First-principles data

Mg on Si's site next to O on C's site in 4H-SiC (P63mc) (4H polytype, charge -1, spin 1/2, on the hexagonal site of C and the quasi-cubic site of Si, about Cs symmetry, nucleus: O with 2 Si at 1.75 Å and 1 Mg at 2.05 Å, part of the defect, 2.59 Å from the atom with the most spin) was studied in r2SCAN on HSE06 geometries (remark: in a test radical the isotropic part was over 25% off the all-electron value), where its ¹⁷O Fermi contact term equals -51.8 MHz and its anisotropic ¹⁷O hyperfine coupling constant b (A∥ = a + 2b) equals -3.00 MHz.

Within DD-PBE0 on HSE06 geometries, a defect pair of a Ti-for-Zr substitution and a Si-for-Zr substitution in monoclinic ZrO2 (spin-1/2 center with charge +1 and roughly C1 symmetry) (remark: a lower, rearranged state exists) is found to have a spin population summed over all O atoms of 1.02 electrons, a spin population summed over all Si atoms of 0.00 electrons, a spin population summed over all Ti atoms of 0.00 electrons and a spin population summed over all Zr atoms of -0.02 electrons.

An O atom (neighbours Ga at 1.83 Å (which has 4 O), Zn at 1.93 Å (5 O), In at 2.27 Å (6 O); H at 2.24 Å; 2.24 Å from the defect) at an O vacancy with one H 2.9 Å away (charge -1; as H on metal; the missing O was bonded to 2 Ga and 1 Zn; the metals nearest to the vacant site are In at 2.1 Å, In at 2.1 Å, Zn at 2.2 Å, Zn at 3.3 Å and Ga at 3.4 Å) in non-crystalline In–Ga–Zn oxide with [In]:[Ga]:[Zn] = 2:1:2 was studied in LAK ΔSCF on r2SCAN geometries (remark: not checked against measurements; a learned potential made the glass; it may ionize in a larger cell; metals trap two of the electrons, and in HSE06 such forms are almost never as stable as charge +1; includes a lasting rearrangement of the glass; without the cell's charged background, about 0.2 eV higher per unit of positive charge), where its ΔEB(O 1s) with respect to the pristine-film O average equals -0.77 eV.

Within r2SCAN on HSE06 geometries, interstitial Fe in zinc-blende GaAs (F-43m) (charge +2, spin 2, about C3v symmetry, nucleus: Ga with 4 As at 2.43 to 2.52 Å and 1 Fe at 3.00 Å, 3.0 Å from the atom with the most spin, mean of 3 alike) (remark: the isotropic part lacks core polarization; in a test radical the isotropic part was over 25% off the all-electron value) is found to have an A_iso(⁶⁹Ga) of 4.74 MHz and a Ga-69 dipolar hyperfine constant A_dip (A∥ = A_iso + 2A_dip) of 0.20 MHz.

Within r2SCAN meta-GGA, a Zn atom (bonded to 4 O; 2.45 Å from the defect) at interstitial H (charge -1; as H on metal; nearest metals Ga at 1.6 Å, Zn at 2.4 Å, Ga at 2.8 Å, Zn at 2.9 Å and Ga at 3.0 Å) in non-crystalline In–Ga–Zn oxide with [In]:[Ga]:[Zn] = 1:4:1 (remark: such values missed their lab check; a learned potential made the glass; usually not the lowest form at this charge; the sign means little, as η is near 1) is found to have an electric quadrupole interaction constant C_Q(⁶⁷Zn) of -27.6 MHz and an asymmetry ηQ of the quadrupole coupling tensor of 0.97.

Within HSE06 hybrid DFT, a defect pair of a Ga-for-Al substitution and a C-for-N substitution in AlN (ground-state configuration in each charge state) (remark: its two charges lie on unlike sites or axes; not checked against measurements) is found to have a thermodynamic transition level ε(0/-1) relative to the valence band maximum at a hydrostatic volumetric strain of -1.5% of 1.665 eV, a thermodynamic transition level ε(0/-1) relative to the valence band maximum at a hydrostatic volumetric strain of +1.5% of 1.640 eV, a Fermi level above EV at which the stable charge state changes between 0 and -1, with -2% biaxial strain in the (001) plane of 1.831 eV, a Fermi level above EV at which the stable charge state changes between 0 and -1, with +2% biaxial strain in the (001) plane of 1.517 eV, a Fermi level above EV at which the stable charge state changes between 0 and -1, for the lowest-energy defect orientation at -1% strain under uniaxial stress along [100] of 1.688 eV and a Fermi level above EV at which the stable charge state changes between 0 and -1, for the lowest-energy defect orientation at +1% strain under uniaxial stress along [100] of 1.633 eV.

Within rev-vdW-DF2 on r2SCAN+rVV10 geometries, the reaction Nb-O + HF → Nb-F + H-O of one molecule with one Nb-O bond in a-Nb2O5 (for one representative 1.9 Å Nb–O bond, attacked Nb coordinated by 6 O, leaving O by 3 Nb, at 106° and 131° to the breaking bond) (remark: the same calculation in r2SCAN+rVV10 missed its lab check on reaction energies; a learned potential made the glass; the search is unsure in glasses with a metal; the attacked bond doesn't fully break) is found to have a reaction energy ΔE referenced to the isolated molecule and the bare glass, negative if favorable of 0.07 eV.

A defect pair of the Ga self-interstitial and a P-for-N substitution in GaN (charge +1, C1 symmetry, local vibrational mode: the 3rd highest of 4 found about its light atoms, in a phonon gap) was studied in PBEsol at r2SCAN's lattice (remark: its lab check passed, but had no case like this), where its harmonic vibrational frequency equals 396 1/cm.

A Ga atom (bonded to 5 O; 2.95 Å from the defect) at interstitial H (charge -1; as H on metal; nearest metals Zn at 1.6 Å, In at 1.9 Å, Zn at 2.4 Å, Zn at 2.5 Å and Ga at 2.9 Å) in non-crystalline In–Ga–Zn oxide with [In]:[Ga]:[Zn] = 2:1:3 was studied in HSE06 on r2SCAN geometries (remark: such values missed their lab check; a learned potential made the glass; usually not the lowest form at this charge), where its quadrupole interaction constant C_Q of the ⁷¹Ga nucleus equals 17.9 MHz.

the first transition state in the aqueous cleavage of the Si-H bond of Si-H on the dimer of a nine-atom cage cut from Si(100) and capped with H (a cluster model of silicon) by F⁻ with NH4⁺ (3 further explicit waters, etchant at 1 mol/L, its parts already together, associative path; at this point: Si-F forms) was studied in B3LYP-D4/C-PCM, where its silicon–hydrogen separation along the bond to the leaving group equals 1.485 angstrom, its absolute value of the imaginary frequency equals 93 1/cm, its Si···F distance for the bond being formed equals 2.196 angstrom and its angle of the bond being formed to the leaving-group bond equals 81 deg.

Within DFT (PBEsol), the band of the symmetric N-C stretch of CH3 bonded to N (one mode per cell) at the reacting site before the step NMe2* + H* → HNMe2 (earlier: HNMe2 dissociates at a bond to H) on Ru(0001) with no preadsorbed species (1.0 nm² supercell) (remark: not checked against measurements) is found to have an integrated IR absorption intensity per cell, polarised along the surface normal of 3.8 km/mol.

the decomposition of surface-bound MoCl5 to surface-bound MoCl4 and Cl on Mo(321) with 10.8 coadsorbed H atoms per nm² (1.11 nm² surface supercell) was studied in rev-vdW-DF2 (remark: this method missed its lab check on clean surfaces' barriers; it may split as it lands; the saddle has no imaginary mode on a rigid slab; the layer rearranges into a higher form than its reference, and a lower one may exist; further bonds break past the saddle), where its ETS − EIS, with the adsorbed reactant as initial state equals 0.25 eV.

Within r2SCAN meta-GGA, a freestanding [10-10]-oriented nanowire, 0.74 nm in diameter, of Pd2Al3 (P-3m1) (periodic Al12Pd8 cell of 20 atoms, current parallel to the wire, at 300 K) (remark: not checked against measurements; partly reconstructed from the ideal cut; a lower structure may have been missed) is found to have a conductance in the ballistic limit of 2.43 G₀, a ballistic Landauer conductance per cross-sectional area G/A of 0.433 ×10¹⁵ S/m², a bulk-normalized ballistic conductance per area of 0.791 and a CRTA conductivity divided by the bulk value at identical τ of 0.402.

adsorbed SiH2I2 on hydroxylated bixbyite-type In2O3(111), 3.4 bridging OH/nm² (undissociated, 0.56 molecules/nm²) was studied in ωB97M-V//r2SCAN+rVV10 (remark: not checked against measurements; at best metastable, as a reacted form is lower in r2SCAN+rVV10), where its adsorption energy, defined as E(adsorbate/surface) − E(surface) − E(free adsorbate) equals -1.47 eV.

Within LAK on r2SCAN geometries, an O atom (bonded to 4 Zn; 3.11 Å from the defect) at an O vacancy holding one H (charge -1; as H on metal; the missing O was bonded to 1 Ga and 2 Zn; nearest metals Ga at 1.8 Å, Zn at 1.9 Å, Zn at 2.5 Å, Ga at 2.9 Å and Zn at 3.4 Å) in non-crystalline In–Ga–Zn oxide with [In]:[Ga]:[Zn] = 1:3:6 (remark: such values missed their lab check; a learned potential made the glass; it may ionize in a larger cell; metals trap two of the electrons, and in HSE06 such forms are almost never as stable as charge +1) is found to have a ¹⁷O quadrupolar coupling constant C_Q of -2.21 MHz.

an As vacancy near the interface of Al2O3 on Ga-terminated GaAs(001) (1.7 Å into the GaAs from interface 1, the upper cation-terminated (001) face of GaAs against Al2O3) was studied in TASK (remark: one site in one model; the defect moves or rebonds away from this site; includes a wider rearrangement of the stack; the same calculation in HSE06 missed its lab check), where its Fermi level position above the GaAs VBM where the stable charge state changes between -1 and -3 equals 0.76 eV.

N on O's site in cubic Y2O3 (Ia-3) (net spin 1 μB at charge 0 and 0 μB at charge -1) was studied in DD-r2SCAN (remark: the host also self-traps holes; such values missed their lab check), where its Eem^vert (h⁺ capture, initial q = -1) equals 2.17 eV and its vertical valence-band-to-defect transition energy, initial charge 0 equals 4.43 eV.

the reaction acac* + HCOOH* → Hacac* + HCOO* on Ir(100) (Hacac: acetylacetone (enol), acac: acetylacetonate) was studied in harmonic transition-state theory on rev-vdW-DF2 (remark: this method missed its lab check on barriers; the barrier may be too low, as DFT didn't follow the whole path), where its log10 of the reverse rate constant in s⁻¹ at 300 °C, per site at unit coverages equals 6.9.

TaBr5 adsorbed on Al-terminated Al3Ta(110) precovered with 17.9 Ta per nm² (1.4 nm² cell) was studied in rev-vdW-DF2 (remark: an adsorbed state may be short-lived; it may split as it lands), where its nearest-neighbor distance from adsorbate Ta to surface Ta equals 2.76 angstrom, its nearest surface Ta distance from adsorbate Br equals 2.58 angstrom and its largest Ta-Br bond length inside the adsorbate equals 2.79 angstrom.

Vanadium at a substitutional site in diamond (C) (charge -1, spin 1, about Td symmetry, nucleus: C with 4 C at 1.54 to 1.56 Å, 2.95 Å from the atom with the most spin, mean of 12 alike) was studied in HSE06 hybrid DFT, where its isotropic HFCC for ¹³C equals -0.02 MHz, its axial component b of the carbon-13 hyperfine tensor (A∥ = a + 2b) equals 0.74 MHz, its spin density integrated over the atom's Voronoi cell equals 0.002 electrons and its Np↑ − Np↓ in the atom's PAW sphere equals -0.001 electrons.

the reaction SiF2I2* → SiF2I* + I* on Ni/Si-terminated NiSi(010) (axes b < a < c) was studied in rev-vdW-DF2, where its silicon-iodine distance in the activated complex (bond being broken) equals 2.53 angstrom, its ν_imag of the transition state (magnitude, slab frozen) equals 57 1/cm, its net adsorbate charge at the transition state from Bader analysis equals -0.02 e and its ZPE correction to Ea,fwd equals -0.01 eV.

Within r2SCAN meta-GGA, one impact of a neutral 50 eV Ar atom on β-Si3N4(0001) carrying 6.0 nm⁻² F and 6.0 nm⁻² NH (normal incidence, impact parameter 0.15 Å to H (0.7 Å above the top) and 0.52 Å to N (0.2 Å below the top), slab at 0 K, at the instant of peak force on the projectile) (remark: not checked against measurements; one trajectory, not a mean) is found to have a potential energy relative to the slab at rest and the projectile at infinity of 11.81 eV.

Within rev-vdW-DF2, Al(C2H5)3* → Al(C2H5)2* + C2H5* on Al-terminated Al3Ti(110) with 17.1 preadsorbed Al atoms/nm² (1.4 nm² surface supercell) (remark: the surface itself rearranges) is found to have an aluminum-carbon distance in the activated complex (bond being broken) of 3.08 angstrom, a ν_imag of the transition state (magnitude, slab frozen) of 41 1/cm, a net adsorbate charge at the transition state from Bader analysis of -0.33 e and a ZPE correction to Ea,fwd of 0.01 eV.

A Ba-for-Ti substitution in Pb2ZrTiO6 (R3m) was studied in HSE06 hybrid DFT (remark: this charge state isn't settled), where its nearest-neighbor Ba-O distance (charge state 0) equals 2.46 angstrom, its Ba displacement from the ideal lattice site, charge state 0 equals 0.72 angstrom, its nearest-neighbor Ba-O distance (charge state -2) equals 2.36 angstrom and its Ba displacement from the ideal lattice site, charge state -2 equals 0.38 angstrom.

Vanadium diffusion by exchange with a vacancy in WSi2 (I4/mmm) (W-site substitutional–vacancy pair, vacancy also on the W site) was studied in r2SCAN meta-GGA (remark: this method missed its lab check; may not be converged with the cell's size; an upper bound), where its activation energy for diffusion with a frozen-in vacancy concentration equals 7.04 eV.

Within ωB97M-V//r2SCAN+rVV10, the reaction Ca(OCH3)* + CH3OH(g) → Ca(OCH3)2* + H* (on O) at a top Ca atom (originally bonded to 5 O) on CaO (100) surface, no adsorbates (surface unit cell of 1.37 nm²) (remark: not checked against measurements) is found to have a reaction energy for uptake of the ligand of -1.11 eV.

Within LAK on r2SCAN geometries, a Ga atom (bonded to 4 O; 2.89 Å from the defect) at an O vacancy holding one H (charge +1; as H on metal; the missing O was bonded to 3 Ga; nearest metals Ga at 1.9 Å, Ga at 2.0 Å, Ga at 2.1 Å, Ga at 3.0 Å and Ga at 3.5 Å) in amorphous Ga-Zn-O with Ga:Zn = 5:1 (remark: such values missed their lab check; a learned potential made the glass; the sign means little, as η is near 1) is found to have a quadrupole interaction constant C_Q of the ⁷¹Ga nucleus of 8.5 MHz.

A defect pair of a N-for-O substitution and a N-for-O substitution in theta-Al2O3 (charge +1, spin 1/2, on the O site with 3 Al at a mean 1.79 Å and the O site with 3 Al at a mean 1.79 Å, about C2h symmetry, nucleus: Al with 5 O at 1.85 to 2.00 Å and 1 N at 2.04 Å, 2.04 Å from the atom with the most spin, mean of 2 alike) was studied in HSE06 hybrid DFT (remark: this charge is never the stable one; the isotropic part lacks core polarization), where its smallest-magnitude principal value of the ²⁷Al hyperfine tensor equals -10.6 MHz, its intermediate-magnitude principal value of the ²⁷Al hyperfine tensor equals -12.0 MHz and its principal ²⁷Al hyperfine coupling of largest magnitude equals -12.2 MHz.

A freestanding [110]-oriented nanowire, 0.58 nm in diameter, of Nb3Al (Pm-3n) (periodic Al3Nb8 cell of 11 atoms, current parallel to the wire, at 300 K) was studied in PBEsol on rescaled r2SCAN geometries (remark: not checked against measurements; partly reconstructed from the ideal cut; functionals differ widely on its moments; very sensitive to the Fermi level), where its ballistic conductance G with a rigid -0.2 eV shift of the Fermi level equals 0.919 G₀, its ballistic conductance G with a rigid -0.1 eV shift of the Fermi level equals 0.553 G₀, its ballistic conductance G with a rigid +0.1 eV shift of the Fermi level equals 1.21 G₀ and its ballistic conductance G with a rigid +0.2 eV shift of the Fermi level equals 1.02 G₀.

An O atom (bonded to 1 In and 3 Ga; 3.54 Å from the defect) at an O vacancy (charge +2; the missing O was bonded to 3 Ga; nearest metals Ga at 2.0 Å, Ga at 2.0 Å, Ga at 2.3 Å, Ga at 2.8 Å and Ga at 3.0 Å) in amorphous In-Ga oxide (In:Ga = 1:5) was studied in r2SCAN meta-GGA (remark: such values missed their lab check; a learned potential made the glass), where its ¹⁷O quadrupolar coupling constant C_Q equals 2.88 MHz and its asymmetry ηQ of the quadrupole coupling tensor equals 0.61.

Within binary-encounter-Bethe (BEB) theory on G0W0 levels//ωB97X-D3(BJ), gaseous InCl2I (name: dichloroiodoindium) (remark: not checked against measurements) is found to have a kiz (Maxwellian, Te = 2 eV) of 4.4e-16 m³/s, a kiz (Maxwellian, Te = 3 eV) of 3.8e-15 m³/s, a kiz (Maxwellian, Te = 5 eV) of 2.5e-14 m³/s and a kiz (Maxwellian, Te = 10 eV) of 1.2e-13 m³/s.

the reaction H2O* → OH* + H* on Rh(111) precovered with 1.9 (EtCp) per nm² (1.57 nm² cell) was studied in optB88-vdW//rev-vdW-DF2 (remark: the same calculation in rev-vdW-DF2 missed its lab check on clean surfaces' barriers), where its ETS − EIS, with the adsorbed reactant as initial state equals 0.78 eV, its reverse activation energy relative to the separately adsorbed products equals 0.80 eV and its ETS − E(gas-phase reactant) equals 0.29 eV.